Relaxed structures from a DFT study of interstitial C near the interface of amorphous Al2O3 on amorphous InGaZn4O7

They can include metastable forms and reference structures, such as a clean host or a free molecule. Learned potentials proposed many of the starting structures, and made any amorphous part.

A periodic cell (Al52CGa11In11O155Zn44, charge +3, net moment 1 μB), relaxed in r2SCAN:
274
Lattice="11 0 0 0 11 0 0 0 25.5228" pbc="T T T"
O 2.17 0.352 0.008
Al 3.611 1.388 0.06
Zn 3.577 4.415 0.06
Zn 0.541 1.357 0.189
O 5.526 3.91 0.17
O 8.549 7.759 0.181
Al 10.67 4.603 0.379
Zn 2.243 6.97 0.37
Zn 5.081 8.657 0.408
Ga 6.644 0.513 0.529
Zn 10.503 7.915 0.457
O 6.99 9.742 0.605
In 7.549 5.82 0.663
O 3.198 8.849 0.797
Zn 8.619 2.325 1.418
O 2.985 5.611 1.449
O 6.009 7.204 1.437
O 3.941 1.911 1.718
O 10.417 1.573 1.831
O 6.876 1.381 2.133
O 7.757 3.996 2.063
O 0.871 7.606 2.093
In 7.737 8.447 2.128
O 10.838 4.484 2.172
In 5.705 3.2 2.263
Zn 4.462 6.518 2.373
Zn 1.352 5.708 2.582
O 8.709 6.611 2.586
Zn 2.367 8.878 2.624
Zn 10.683 10.89 2.731
Ga 3.051 0.954 3.035
O 9.538 9.352 2.958
O 1.664 10.679 3.005
Zn 0.335 2.773 3.166
O 4.884 4.875 3.313
Zn 10.474 7.66 3.5
In 8.953 4.812 3.628
O 3.795 7.894 3.626
O 6.954 9.569 3.673
Zn 6.32 0.593 3.824
O 4.4 10.96 3.793
O 2.145 2.395 3.857
O 5.435 2.485 4.393
O 1.95 5.451 4.446
Zn 5.246 8.963 4.417
In 3.444 3.844 4.626
Ga 8.67 9.999 4.604
O 10.204 3.36 4.723
O 10.305 0.156 4.763
Zn 5.754 5.768 4.806
O 0.964 8.386 4.829
O 9.962 6.326 5.048
Zn 1.101 10.342 5.008
Zn 2.629 7.265 5.077
O 7.674 0.423 5.337
O 7.571 5.007 5.265
O 6.382 7.389 5.557
Zn 4.32 0.558 5.652
In 0.377 4.838 5.744
Zn 9.418 1.585 5.819
Ga 8.158 6.86 5.888
O 8.938 8.66 5.858
O 2.447 0.212 6.132
In 6.442 3.255 6.132
O 4.655 4.673 6.07
O 4.996 9.737 6.207
O 1.843 3.58 6.639
In 10.807 7.98 6.559
Zn 1.491 1.682 6.768
O 3.292 7.64 6.847
Zn 6.64 10.734 6.848
O 5.433 1.427 7.04
O 8.198 2.454 7.087
Zn 5.348 8.084 7.189
Zn 2.912 9.57 7.293
O 0.563 6.168 7.444
O 10.742 1.464 7.502
O 0.912 9.322 7.63
O 8.702 6.82 7.728
Zn 4.652 5.101 7.946
O 6.202 3.972 8.211
Zn 2.305 6.826 8.258
Zn 9.719 2.838 8.414
O 6.766 9.6 8.402
Zn 4.223 1.142 8.517
Ga 1.976 3.788 8.491
O 5.61 6.724 8.523
Zn 0.127 10.832 8.467
Zn 6.938 2.218 8.633
Zn 7.281 5.576 8.695
O 2.627 2.124 8.933
Zn 10.251 5.711 8.915
O 3.861 10.257 8.896
O 3.095 5.099 9.111
In 8.299 8.412 9.095
O 8.784 4.432 9.181
O 0.393 3.963 9.379
O 9.539 10.063 9.538
O 5.713 1.312 9.899
O 8.59 1.949 9.998
O 2.344 7.613 9.979
Zn 5.646 10.152 10
O 1.173 10.961 10.168
O 7.534 7.012 10.439
O 10.354 7.061 10.358
Zn 5.559 7.22 10.385
Ga 8.484 0.235 10.578
In 2.812 9.561 10.595
Ga 8.393 3.64 10.843
In 2.191 1.653 10.945
Zn 3.431 5.094 11.1
Ga 1.015 7.164 11.128
Zn 10.814 9.941 11.106
O 4.723 8.777 11.212
O 7.186 10.184 11.235
Ga 5.458 2.387 11.34
Zn 0.444 4.245 11.337
O 6.662 3.792 11.414
O 3.777 3.175 11.606
O 9.622 4.68 11.709
Zn 8.945 6.682 11.728
O 3.432 0.226 11.801
O 4.893 6.069 11.906
O 0.965 8.774 12.026
O 0.637 2.448 12.101
O 1.648 5.657 12.078
O 9.556 0.05 12.153
Zn 6.385 5.258 12.807
Zn 4.403 7.76 12.819
Ga 10.16 1.596 12.935
O 5.662 1.441 13.045
Zn 7.865 9.857 12.985
O 8.572 2.558 13.062
Al 4.061 0.527 13.397
O 9.026 8.347 13.353
O 8.146 5.909 13.463
Zn 9.35 4.43 13.622
Zn 4.175 3.354 13.708
Zn 10.995 8.574 13.712
O 2.783 7.573 13.819
Al 1.888 6.05 14.019
Ga 7.056 2.23 14.064
O 3.141 1.766 14.153
Zn 1.438 2.638 14.155
O 6.134 3.874 14.272
O 2.794 4.53 14.329
O 0.247 6.739 14.357
O 4.092 10.077 14.406
O 0.008 1.235 14.459
O 10.903 3.95 14.465
Al 8.45 7.233 14.623
O 5.357 7.961 14.605
O 7.043 10.332 14.678
O 1.172 9.687 14.832
Al 2.769 8.941 14.93
C 5.774 6.773 15.057
Al 5.529 9.699 15.462
O 6.995 6.77 15.59
Al 0.234 10.976 15.593
O 7.67 1.756 15.76
O 4.922 5.987 15.855
Al 7.965 0.026 16.032
Al 5.935 4.434 15.986
O 9.589 10.304 15.96
O 1.996 6.071 16.085
O 9.37 7.564 16.078
O 4.518 3.327 16.196
Al 10.836 3.797 16.183
Al 2.854 4.349 16.168
Al 0.24 6.767 16.155
O 1.523 3.161 16.308
O 5.271 0.193 16.642
O 3.227 8.465 16.586
O 7.511 4.271 16.813
O 10.348 5.383 16.823
O 6.329 8.968 16.881
O 0.788 0.495 17.104
O 0.463 8.291 17.142
Al 9.824 8.941 17.077
Al 4.79 1.832 17.153
O 9.802 2.88 17.204
Al 3.469 6.61 17.396
Al 7.982 2.515 17.482
Al 1.563 1.92 17.596
Al 8.72 5.365 17.596
O 7.699 0.084 17.8
O 3.207 4.818 17.871
Al 2.002 8.762 17.895
O 3.248 1.553 17.968
O 6.169 2.49 18.14
Al 6.433 7.673 18.073
Al 6.06 10.366 18.127
O 7.775 6.609 18.417
O 5.027 6.668 18.418
O 2.456 7.277 18.67
O 9.452 9.465 18.711
O 1.077 2.999 18.896
O 2.281 10.121 18.917
O 8.777 1.948 19.099
Al 10.192 3.091 19.144
O 9.154 4.588 19.155
Al 8.937 0.189 19.296
O 5.999 8.951 19.265
O 5.113 0.294 19.41
Al 3.35 0.453 19.369
Al 2.548 4.267 19.45
Al 5.746 3.143 19.734
O 6.443 4.761 20.025
O 3.934 3.141 20.067
O 1.145 5.322 20.056
Al 5.162 5.984 20.075
Al 9.988 8.555 20.113
Al 8.147 5.631 20.194
O 0.717 8.453 20.173
O 10.666 0.29 20.283
Al 2.008 7.009 20.366
O 9.196 7.082 20.441
Al 1.181 10.189 20.484
O 3.552 5.612 20.618
O 7.751 10.862 20.604
Al 5.001 8.691 20.698
O 2.405 0.516 20.857
Al 6.125 0.433 21.018
O 10.559 3.045 20.955
O 3.272 8.387 21.03
O 5.895 2.171 21.186
O 5.828 7.179 21.21
Al 0.611 4.374 21.429
Al 10.75 1.454 21.716
O 9.523 9.226 21.687
O 5.247 10.057 21.722
Al 4.193 2.704 21.865
O 8.399 5.562 22.036
O 2.231 3.767 22.058
O 1.819 6.652 22.156
Al 8.997 7.324 22.208
Al 8.41 10.52 22.266
O 0.932 10.118 22.398
Al 3.283 5.377 22.539
O 9.236 1.161 22.558
Al 2.335 0.374 22.653
O 3.953 1.203 22.799
O 4.712 4.149 22.814
Al 2.941 8.11 22.798
O 6.817 0.386 22.981
O 1.049 1.663 22.996
O 10.814 4.809 22.973
O 7.606 7.97 23.018
Al 5.956 7.245 23.126
O 4.19 6.876 23.181
O 10.418 7.506 23.279
O 7.556 3.414 23.404
Al 8.977 4.59 23.357
Al 10.6 9.332 23.413
Al 5.033 10.6 23.446
O 3.232 9.886 23.534
Al 7.896 1.702 23.572
Al 0.799 6.372 23.678
Al 1.633 3.312 23.811
O 8.94 9.975 23.93
Al 6.039 4.243 24
O 2.273 5.125 24.107
O 5.739 8.901 24.12
O 6.525 5.907 24.22
O 1.9 7.896 24.249
Al 7.685 8.905 24.582
O 3.022 2.774 24.77
O 5.04 0.443 25.117
O 0.396 3.196 25.147
O 9.072 4.749 25.138
O 0.275 9.568 25.126
Al 2.1 9.598 25.055
O 8.005 1.493 25.29
O 0.328 6.164 25.446

A periodic cell (Al52CGa11In11O155Zn44, charge +4), relaxed in r2SCAN:
274
Lattice="11 0 0 0 11 0 0 0 25.5228" pbc="T T T"
O 2.142 0.359 0.017
Al 3.578 1.398 0.09
Zn 3.558 4.414 0.073
Zn 0.509 1.357 0.186
O 5.506 3.908 0.184
O 8.529 7.761 0.183
Al 10.648 4.604 0.395
Zn 2.226 6.97 0.377
Zn 5.065 8.662 0.419
Ga 6.622 0.512 0.534
Zn 10.481 7.919 0.474
O 6.964 9.741 0.612
In 7.53 5.819 0.677
O 3.182 8.851 0.799
Zn 8.599 2.322 1.425
O 5.993 7.203 1.441
O 2.973 5.613 1.454
O 10.399 1.57 1.839
O 3.869 1.941 1.756
O 6.844 1.38 2.138
O 7.742 3.986 2.079
O 0.861 7.605 2.1
In 7.723 8.44 2.129
O 10.83 4.476 2.188
In 5.687 3.198 2.272
Zn 4.453 6.511 2.377
Zn 1.342 5.708 2.583
O 8.692 6.6 2.583
Zn 2.368 8.865 2.623
Zn 10.674 10.876 2.715
O 9.532 9.338 2.954
O 1.653 10.662 2.997
Ga 3.03 0.938 3.068
Zn 0.317 2.762 3.169
O 4.874 4.872 3.323
Zn 10.466 7.649 3.505
In 8.948 4.803 3.631
O 3.79 7.888 3.63
O 6.95 9.559 3.677
Zn 6.308 0.577 3.821
O 4.394 10.944 3.792
O 2.096 2.33 3.995
O 5.399 2.477 4.403
O 1.958 5.437 4.436
Zn 5.243 8.951 4.416
In 3.45 3.839 4.642
Ga 8.67 9.988 4.597
O 10.216 3.354 4.742
O 10.317 0.144 4.751
Zn 5.759 5.763 4.809
O 0.958 8.35 4.843
O 9.953 6.32 5.039
Zn 1.105 10.289 4.982
Zn 2.636 7.247 5.081
O 7.675 0.416 5.321
O 7.571 4.992 5.269
O 6.393 7.383 5.556
Zn 4.315 0.54 5.657
In 0.384 4.859 5.74
Zn 9.398 1.569 5.793
Ga 8.169 6.856 5.875
O 8.944 8.662 5.863
O 2.434 0.185 6.112
In 6.439 3.246 6.129
O 4.669 4.671 6.081
O 4.998 9.722 6.209
Zn 1.403 1.746 6.326
O 1.871 3.592 6.615
In 10.808 7.992 6.584
O 3.306 7.623 6.846
Zn 6.646 10.716 6.836
O 5.445 1.408 7.036
O 8.199 2.432 7.075
Zn 5.347 8.06 7.183
Zn 2.919 9.556 7.283
O 10.811 1.488 7.405
O 0.581 6.174 7.433
O 8.726 6.812 7.712
O 0.938 9.295 7.675
Zn 4.662 5.074 7.961
O 6.218 3.95 8.219
Zn 9.755 2.816 8.347
Zn 2.33 6.796 8.256
O 6.785 9.596 8.399
Zn 0.226 10.897 8.408
Zn 4.227 1.111 8.499
Ga 1.998 3.704 8.467
O 5.627 6.704 8.526
Zn 6.944 2.18 8.61
Zn 7.303 5.559 8.652
Zn 10.294 5.686 8.888
O 3.894 10.225 8.887
O 2.736 2.147 9.037
O 8.821 4.421 9.121
O 3.089 5.062 9.101
In 8.322 8.408 9.057
O 0.417 3.922 9.358
O 9.579 10.05 9.492
O 5.742 1.272 9.893
O 8.65 1.915 9.948
O 2.429 7.573 9.992
Zn 5.679 10.146 9.996
O 1.208 10.967 10.148
O 10.417 7.027 10.341
O 7.571 7 10.418
Zn 5.601 7.226 10.377
Ga 8.529 0.208 10.545
In 2.839 9.555 10.574
Ga 8.45 3.603 10.757
In 2.217 1.641 10.976
Zn 10.849 9.902 11.031
Zn 3.483 5.073 11.061
Ga 1.072 7.142 11.111
O 4.756 8.764 11.222
O 7.219 10.19 11.239
Ga 5.484 2.336 11.332
Zn 0.485 4.231 11.302
O 6.726 3.717 11.36
O 3.839 3.178 11.642
O 9.649 4.634 11.673
Zn 8.998 6.642 11.665
O 3.452 0.205 11.822
O 4.95 6.039 11.928
O 1.021 8.768 11.988
O 9.61 0.026 12.123
O 0.672 2.452 12.126
O 1.68 5.642 12.092
Zn 6.498 5.174 12.658
Zn 4.342 7.72 12.764
Ga 10.194 1.563 12.917
Zn 7.906 9.876 12.985
O 5.684 1.419 13.057
O 8.609 2.527 13.088
O 9.097 8.376 13.305
Al 4.072 0.524 13.414
O 8.194 5.901 13.418
Zn 9.386 4.38 13.582
Zn 4.169 3.373 13.678
Zn 0.058 8.615 13.671
O 2.809 7.557 13.857
Al 1.877 6.036 14.014
Ga 7.074 2.22 14.054
O 3.162 1.772 14.172
Zn 1.448 2.639 14.171
O 6.164 3.89 14.229
O 2.825 4.552 14.368
O 0.25 6.775 14.366
O 4.12 10.059 14.426
O 0.009 1.258 14.475
O 10.952 4.015 14.474
Al 8.6 7.231 14.542
O 5.428 7.927 14.585
O 7.078 10.345 14.701
O 1.205 9.713 14.82
Al 2.782 8.939 14.956
C 5.849 6.924 15.243
O 7.078 6.762 15.463
Al 5.552 9.787 15.485
Al 0.255 10.988 15.595
O 5.057 6.007 15.733
O 7.659 1.786 15.778
Al 5.98 4.388 15.95
Al 7.999 0.065 16.045
O 9.608 10.329 15.963
O 1.998 6.083 16.119
O 9.376 7.588 16.067
O 4.533 3.365 16.209
Al 10.841 3.829 16.19
Al 2.844 4.344 16.195
Al 0.243 6.798 16.168
O 1.517 3.163 16.321
O 3.207 8.454 16.616
O 5.271 0.227 16.652
O 7.531 4.305 16.794
O 10.351 5.415 16.839
O 6.248 8.937 16.884
O 0.809 0.488 17.111
O 0.46 8.327 17.138
Al 9.817 8.963 17.081
Al 4.789 1.862 17.179
O 9.807 2.907 17.204
Al 7.99 2.562 17.489
Al 3.357 6.618 17.471
Al 1.552 1.926 17.614
Al 8.719 5.404 17.607
O 7.683 0.05 17.8
O 3.174 4.823 17.898
Al 1.979 8.808 17.919
O 3.243 1.577 17.978
O 6.176 2.526 18.146
Al 6.38 7.703 18.139
Al 6.034 10.386 18.146
O 7.737 6.643 18.38
O 4.978 6.662 18.394
O 2.386 7.314 18.714
O 9.441 9.473 18.715
O 1.063 3.003 18.913
O 2.277 10.148 18.949
O 8.77 1.95 19.081
Al 10.181 3.103 19.156
O 9.119 4.597 19.156
Al 8.923 0.194 19.308
O 5.938 8.979 19.288
O 5.103 0.337 19.417
Al 3.336 0.493 19.401
Al 2.52 4.269 19.493
Al 5.733 3.153 19.75
O 6.418 4.781 20.027
O 3.92 3.141 20.082
O 1.105 5.331 20.074
Al 5.122 5.989 20.078
Al 9.954 8.563 20.125
Al 8.12 5.622 20.223
O 0.68 8.472 20.199
O 10.641 0.303 20.293
Al 1.949 7.026 20.403
O 9.143 7.094 20.438
Al 1.156 10.206 20.511
O 3.516 5.615 20.622
O 7.728 10.873 20.609
Al 4.951 8.707 20.73
O 2.374 0.543 20.88
Al 6.109 0.45 21.042
O 10.53 3.054 20.965
O 3.227 8.398 21.055
O 5.888 2.19 21.205
O 5.788 7.19 21.205
Al 0.578 4.383 21.452
Al 10.727 1.463 21.732
O 9.489 9.23 21.695
O 5.209 10.081 21.731
Al 4.181 2.712 21.885
O 8.382 5.564 22.049
O 2.204 3.779 22.064
O 1.788 6.652 22.178
Al 8.969 7.334 22.217
Al 8.386 10.527 22.277
O 0.898 10.139 22.416
O 9.211 1.168 22.566
Al 3.254 5.382 22.556
Al 2.31 0.39 22.677
O 3.936 1.21 22.812
O 4.688 4.161 22.825
Al 2.912 8.118 22.823
O 6.792 0.394 22.987
O 1.022 1.679 23.014
O 10.785 4.813 22.993
O 7.574 7.973 23.021
Al 5.927 7.249 23.14
O 4.163 6.882 23.189
O 10.391 7.514 23.286
O 7.532 3.421 23.416
Al 8.951 4.595 23.378
Al 10.573 9.339 23.432
O 3.202 9.895 23.548
Al 5 10.612 23.463
Al 7.873 1.709 23.583
Al 0.767 6.377 23.698
Al 1.611 3.32 23.828
O 8.913 9.979 23.938
Al 6.015 4.247 24.015
O 2.248 5.129 24.121
O 5.709 8.911 24.124
O 6.501 5.911 24.23
O 1.867 7.904 24.264
Al 7.66 8.906 24.588
O 3.005 2.777 24.777
O 5.009 0.456 25.14
O 0.247 9.577 25.144
Al 2.073 9.605 25.072
O 0.377 3.2 25.163
O 9.048 4.746 25.157
O 7.986 1.49 25.299
O 0.301 6.167 25.462

A periodic cell (Al52CGa11In11O155Zn44, charge +2), relaxed in r2SCAN:
274
Lattice="11 0 0 0 11 0 0 0 25.5228" pbc="T T T"
O 2.162 0.344 0.007
Al 3.604 1.378 0.06
Zn 3.557 4.4 0.071
Zn 0.526 1.34 0.178
O 5.502 3.885 0.184
O 8.549 7.761 0.193
Al 10.659 4.592 0.378
Zn 2.238 6.96 0.373
Zn 5.073 8.655 0.414
Ga 6.636 0.51 0.538
Zn 10.501 7.913 0.47
O 6.991 9.742 0.607
In 7.548 5.818 0.682
O 3.192 8.845 0.805
Zn 8.61 2.316 1.432
O 5.994 7.201 1.443
O 2.974 5.603 1.454
O 3.937 1.888 1.72
O 10.407 1.556 1.825
O 6.868 1.369 2.146
O 7.739 3.981 2.071
O 0.861 7.595 2.099
In 7.727 8.439 2.128
O 10.825 4.47 2.169
In 5.688 3.185 2.275
Zn 4.453 6.504 2.382
Zn 1.337 5.694 2.582
O 8.678 6.59 2.583
Zn 2.358 8.868 2.629
Zn 10.679 10.872 2.723
O 9.531 9.335 2.945
Ga 3.04 0.938 3.039
O 1.653 10.663 3.009
Zn 0.323 2.755 3.159
O 4.859 4.857 3.321
Zn 10.464 7.65 3.51
In 8.934 4.797 3.633
O 3.782 7.883 3.628
O 6.943 9.567 3.662
Zn 6.301 0.586 3.839
O 2.134 2.388 3.831
O 4.386 10.946 3.803
O 5.426 2.474 4.397
O 1.935 5.438 4.443
Zn 5.246 8.94 4.417
In 3.417 3.821 4.647
Ga 8.655 9.994 4.59
O 10.286 0.143 4.747
O 10.182 3.337 4.711
Zn 5.731 5.744 4.814
O 0.936 8.367 4.834
O 9.945 6.297 5.033
Zn 1.07 10.325 5.024
Zn 2.603 7.255 5.07
O 7.662 0.406 5.342
O 7.552 4.992 5.271
O 6.359 7.372 5.541
Zn 4.309 0.517 5.673
In 0.363 4.806 5.733
Zn 9.409 1.569 5.817
O 8.92 8.636 5.817
Ga 8.134 6.848 5.878
O 2.435 0.18 6.128
In 6.426 3.234 6.141
O 4.638 4.653 6.08
O 5.024 9.719 6.203
O 1.844 3.542 6.6
In 10.769 7.952 6.565
O 3.268 7.644 6.834
Zn 1.51 1.632 6.858
Zn 6.647 10.715 6.871
O 5.425 1.407 7.045
O 8.182 2.433 7.081
Zn 5.321 8.075 7.188
Zn 2.858 9.552 7.311
O 0.552 6.141 7.415
O 10.718 1.444 7.489
O 0.856 9.332 7.599
O 8.709 6.833 7.71
Zn 4.643 5.072 7.964
O 6.186 3.945 8.219
Zn 2.299 6.78 8.228
Zn 9.701 2.818 8.411
O 6.766 9.608 8.442
Zn 4.229 1.123 8.542
Ga 1.971 3.761 8.454
O 5.602 6.707 8.495
Zn 0.078 10.821 8.479
Zn 6.923 2.186 8.635
Zn 7.262 5.569 8.689
O 2.59 2.079 8.88
Zn 10.234 5.686 8.886
O 3.846 10.241 8.873
O 8.756 4.419 9.144
O 3.068 5.07 9.094
In 8.287 8.394 9.126
O 0.371 3.938 9.306
O 9.508 10.058 9.554
O 5.699 1.311 9.927
O 2.291 7.594 9.925
O 8.551 1.929 9.988
Zn 5.627 10.132 10.052
O 1.166 10.959 10.147
O 10.322 7.053 10.314
O 7.519 6.96 10.423
Zn 5.533 7.158 10.382
Ga 8.451 0.225 10.612
In 2.79 9.534 10.568
Ga 8.338 3.633 10.813
In 2.22 1.622 10.951
Zn 3.359 5.04 11.119
Ga 0.981 7.149 11.096
Zn 10.804 9.942 11.096
O 4.679 8.727 11.165
Zn 0.469 4.195 11.264
O 7.166 10.177 11.295
Ga 5.466 2.431 11.356
O 3.744 3.135 11.542
O 6.657 3.835 11.471
O 9.653 4.566 11.633
Zn 8.957 6.56 11.672
O 3.466 0.179 11.776
O 4.81 6.025 11.829
O 1.016 8.784 11.956
O 9.578 0.063 12.139
O 0.65 2.429 12.073
O 1.554 5.653 12.077
Zn 4.213 7.662 12.742
Ga 10.191 1.583 12.924
Zn 6.37 5.488 12.985
Zn 7.864 9.822 13.046
O 5.662 1.481 13.068
O 8.596 2.532 13.123
O 9.17 8.449 13.295
Al 4.065 0.517 13.382
O 8.438 5.873 13.443
Zn 9.462 4.307 13.575
Zn 4.203 3.343 13.75
Zn 0.101 8.718 13.669
O 2.665 7.552 13.855
O 3.111 1.762 14.06
Ga 7.046 2.299 14.099
Al 1.727 5.99 14.094
Zn 1.484 2.733 14.173
O 6.132 3.94 14.283
O 2.814 4.545 14.272
C 6.272 7.087 14.324
O 5.483 8.113 14.274
O 0.049 6.866 14.395
O 4.077 10.098 14.435
O 0.01 1.359 14.49
O 0.081 4.171 14.466
Al 8.935 7.193 14.529
O 7.068 10.379 14.722
O 1.216 9.797 14.82
Al 2.767 8.949 14.942
O 7.193 7.162 15.197
Al 5.545 9.705 15.443
Al 0.276 0.08 15.602
O 7.673 1.806 15.805
Al 5.818 4.493 16.002
O 1.835 6.031 16.017
O 9.639 10.402 15.982
Al 7.992 0.078 16.056
O 4.541 3.198 16.141
Al 3.025 4.468 16.143
O 4.574 5.731 16.112
Al 10.974 3.951 16.203
Al 0.225 6.86 16.226
O 9.41 7.643 16.177
O 1.624 3.237 16.306
O 5.293 0.184 16.65
O 3.26 8.453 16.566
O 7.463 4.383 16.773
O 10.349 5.473 16.881
O 6.146 8.885 16.899
O 0.833 0.58 17.114
O 9.833 3.027 17.137
Al 9.884 9.04 17.095
Al 4.836 1.809 17.173
O 0.526 8.392 17.152
Al 8.012 2.657 17.428
Al 3.604 6.532 17.46
Al 1.64 1.997 17.572
Al 8.715 5.405 17.588
O 7.692 10.946 17.803
O 3.141 4.786 17.943
Al 2.089 8.745 17.883
O 3.29 1.563 18.003
Al 6.415 7.675 18.131
Al 6.036 10.317 18.112
O 6.209 2.516 18.158
O 7.764 6.621 18.428
O 5.046 6.681 18.57
O 2.494 7.254 18.665
O 9.51 9.479 18.744
O 1.081 3.001 18.907
O 2.303 10.102 18.926
O 8.836 1.915 18.963
Al 10.21 3.099 19.097
O 9.105 4.562 19.14
Al 8.933 0.174 19.266
O 6.068 8.96 19.326
O 5.12 0.277 19.406
Al 3.355 0.443 19.373
Al 2.518 4.244 19.488
Al 5.744 3.139 19.744
O 3.937 3.135 20.111
O 6.444 4.747 20.082
O 1.125 5.332 20.078
Al 10.008 8.536 20.128
Al 8.139 5.62 20.199
Al 5.162 5.958 20.176
O 0.734 8.436 20.204
O 10.677 0.29 20.308
Al 2.019 7.001 20.367
O 9.207 7.064 20.449
Al 1.186 10.182 20.482
O 7.777 10.901 20.611
O 3.54 5.6 20.676
Al 5.021 8.675 20.718
O 2.417 0.498 20.868
O 10.529 3.053 20.936
Al 6.132 0.415 20.993
O 3.294 8.367 21.046
O 5.905 2.15 21.193
O 5.837 7.171 21.276
Al 0.573 4.381 21.437
Al 10.743 1.467 21.706
O 9.511 9.213 21.693
O 5.255 10.057 21.728
Al 4.222 2.68 21.881
O 8.382 5.561 22.045
O 2.186 3.775 22.07
O 1.811 6.656 22.174
Al 8.988 7.321 22.216
Al 8.425 10.535 22.268
O 0.942 10.094 22.414
O 9.241 1.177 22.575
Al 3.258 5.366 22.56
Al 2.332 0.359 22.658
O 3.951 1.192 22.821
O 4.696 4.131 22.838
Al 2.937 8.097 22.809
O 6.825 0.374 22.999
O 1.042 1.651 22.993
O 10.784 4.811 22.984
O 7.609 7.949 23.054
O 4.178 6.86 23.223
Al 5.948 7.238 23.165
O 10.409 7.503 23.291
O 7.538 3.41 23.417
Al 8.953 4.592 23.368
Al 10.602 9.324 23.42
Al 5.037 10.596 23.449
O 3.237 9.874 23.544
Al 7.89 1.699 23.584
Al 0.786 6.369 23.686
Al 1.616 3.299 23.809
O 8.948 9.977 23.933
Al 6.023 4.231 24.024
O 2.252 5.115 24.125
O 5.735 8.897 24.131
O 6.515 5.891 24.251
O 1.889 7.892 24.263
Al 7.692 8.909 24.589
O 3 2.764 24.78
O 5.036 0.436 25.124
O 0.374 3.181 25.141
O 9.057 4.741 25.149
O 0.27 9.566 25.14
Al 2.096 9.59 25.059
O 7.997 1.492 25.302
O 0.314 6.157 25.454
